DFT results

revTPSS gives zirconium-site hafnium (site 1 of 2) in zirconium tungsten carbide (Zr$_3$W$_3$C$_5$) (Cm) (16.7% Hf substitution) a density of states within about 0.4 eV of the Fermi level of 0.371 states/eV per atom. MACE-MPA-0 (machine-learned potential) gives the (110) surface of Sc8FeCu2 (C2/m) (13.4 Å film) a surface energy of 1.28 J/m2. r2SCAN meta-GGA gives Pd8AuIn2 (Immm) a lattice constant a of 4.237 Å, a lattice constant b of 7.092 Å, a lattice constant c of 12.13 Å, a density of 11.65 g/cm³, a mean distance to the nearest neighbour of 2.714 Å and a shortest distance between two atoms of 2.682 Å. MACE-MPA-0 (machine-learned potential) gives a neutral Sc vacancy in Sc6NbO12 (R-3) (38-atom cell, from the pure elements) a formation energy of 12.14 eV. r2SCAN+rVV10 gives Y2Ni4Ga3Si (P-4m2) a density of states within about 0.4 eV of the Fermi level of 0.587 states/eV per atom. DFT (PBEsol) predicts that the (11-20) surface of SrCaNF (R3m) (7.2 Å film) has a surface energy of 1.01 J/m2. r2SCAN+D3(BJ)-ATM+SOC predicts that the (100) surface of Zr3Nb2N5 (C2/m) (18.4 Å film) has a work function of 4.49 eV. HSE06 hybrid DFT predicts that a (100)-oriented film of germanium(II) telluride (~12 Å thick) (remark: doubtful: this k-mesh is coarse for a metal) has an ionization potential of 4.32 eV.